compound, space group, system, method, remark, calculated band gap [eV], measured
orthorhombic GeSe2, Fdd2, -, HSE06 hybrid DFT, -, 2.48, "GeSe2 (amorphous): optical gap 2.18 eV (298 K, Tauc gap)"
triclinic Pd4Te3Br4, P-1, -, HSE06+D3, -, 1.35, -
orthorhombic Ba3WN4 (barium tungsten nitride), Pbca, -, HSE06 hybrid DFT, -, 2.93, -
tetragonal InSe (indium selenide), I4/mmm, start: HSE06, GW (G₀W₀@HSE06), -, 0.24, InSe (phase not stated): band gap 1.2 eV (approximate)
InAsTe3, P21/c, -, HSE06 hybrid DFT, -, 1.27, -
orthorhombic BaPb3Te4 (barium lead telluride), Cmmm, -, r2SCAN+rVV10, -, 1.33, -
orthorhombic Sm3GaO6 (samarium gallium oxide), Cmc21, -, DD-r2SCANH, 4f levels left out, 6.40, -
tetragonal intermetallic ScCdSn, I4/mmm, -, r2SCAN+rVV10, -, 0.00, -
orthorhombic Ag2HgGeO4, Fmm2, -, HSE06 hybrid DFT, -, 0.87, -
orthorhombic BiOS, Cmce, -, HSE06 hybrid DFT, -, 1.07, -
tetragonal Cr2GeO6, P42/mnm, -, HSE06 hybrid DFT, -, 0.88, -
monoclinic Gd12Ta3PO28, C2/m, -, HSE06 hybrid DFT, -, 4.74, -
Ni4Pt, Imma, -, r2SCAN meta-GGA, -, 0.00, -
Cd4ZnS5, R3m, -, DD-r2SCANH with spin-orbit coupling, -, 2.67, -
Cd4TeSe3, I-42m, -, HSE06 hybrid DFT, -, 1.47, -
orthorhombic ScInTe3 (scandium indium telluride), Cmc21, -, r2SCAN meta-GGA, -, 0.86, -